Simulation summary

According to DFT (PBEsol), a Sn atom occupying an Al lattice site in tetragonal HfAlC<sub>2</sub> (P4/mmm) (substituted fraction x = 1/8) has an average DOS within approximately ±0.4 eV of the Fermi level of 0.495 states/eV per atom.